Calculated properties

| Crystal | Symmetry | Theory | Result |
|---|---|---|---|
| orthorhombic La4BiNS2 | Cmcm, no. 63 | r2SCAN+rVV10 | number of electrons in occupied 5d states per La atom 1.8; centre of gravity of the occupied La 5d states with respect to the Fermi energy -2.84 eV; number of electrons in occupied 4f states per La atom 0.2; centre of gravity of the occupied La 4f states with respect to the Fermi energy -2.47 eV; number of electrons in occupied 6s states per Bi atom 1.6; centre of gravity of the occupied Bi 6s states with respect to the Fermi energy -10.64 eV |
| monoclinic Zr2Pd2Zn3 | C2/m, no. 12 | r2SCAN | number of electrons in occupied 4d states per Zr atom 3.3; centre of gravity of the occupied Zr 4d states with respect to the Fermi energy -2.09 eV; number of electrons in occupied 4d states per Pd atom 9.3; centre of gravity of the occupied Pd 4d states with respect to the Fermi energy -3.81 eV; number of electrons in occupied 3d states per Zn atom 9.9; centre of gravity of the occupied Zn 3d states with respect to the Fermi energy -7.41 eV |
| triclinic C16H10FNOS | P-1, no. 2 | r2SCAN+rVV10 | number of electrons in occupied 2p states per C atom 2.8; carbon 2p band centre (filled states only, valence band top at zero) -4.55 eV; number of electrons in occupied 1s states per H atom 0.7; hydrogen 1s band centre (filled states only, valence band top at zero) -5.57 eV; number of electrons in occupied 2p states per O atom 4.6; oxygen 2p band centre (filled states only, valence band top at zero) -3.14 eV |
| TiPdCuAu | I-4m2 | r2SCAN | number of electrons in occupied 5d states per Au atom 9.6; centre of gravity of the occupied Au 5d states with respect to the Fermi energy -5.47 eV |